Computed values

formula & space group & method & result \\
\hline
Co$_{3}$Ga$_{3}$Ge & R-3m & r2SCAN & imaginary dielectric function ε$_{2}$ (interband only) at 0.5 eV 33; imaginary dielectric function ε$_{2}$ (interband only) at 0.75 eV 15; imaginary dielectric function ε$_{2}$ (interband only) at 1 eV 17; imaginary dielectric function ε$_{2}$ (interband only) at 1.25 eV 17; imaginary dielectric function ε$_{2}$ (interband only) at 1.5 eV 18; imaginary dielectric function ε$_{2}$ (interband only) at 2 eV 13 \\
rhombohedral MoB$_{2}$ & - & r2SCAN & imaginary dielectric function ε$_{2}$ (interband only) at 0.5 eV 35; imaginary dielectric function ε$_{2}$ (interband only) at 0.75 eV 27; imaginary dielectric function ε$_{2}$ (interband only) at 1 eV 26; imaginary dielectric function ε$_{2}$ (interband only) at 1.25 eV 26; imaginary dielectric function ε$_{2}$ (interband only) at 1.5 eV 21; imaginary dielectric function ε$_{2}$ (interband only) at 2 eV 16 \\
Ba3Mg2Ag2Au4 & P-3m1 & r2SCAN & imaginary dielectric function ε$_{2}$ (interband only) at 3 eV 3.1; imaginary dielectric function ε$_{2}$ (interband only) at 5 eV 4.4 \\
Sr$_{2}$Ni$_{4}$ZnSb$_{3}$ & P-4m2 & r2SCAN & imaginary dielectric function ε$_{2}$ (interband only) at 3 eV 5.8; imaginary dielectric function ε$_{2}$ (interband only) at 5 eV 6.7 \\